1. clean Si(100)-p(2×2) with buckled dimers, O atom (in ClMoO2; bonded to Mo, and to Si of the surface) of the adsorbed product of the step MoO2Cl2 → MoO2Cl* + Cl*, at a coverage of 0.85/nm²: PBEsol ΔSCF on r²SCAN+rVV10 geometries (remark: not checked against measurements; the product may have lower forms; less sure, as electrons probably drifted into a level that the hole pulls down) O 1s XPS chemical shift referenced to the O atom bonded to Mo in the free MoO2Cl2 molecule -2.54 eV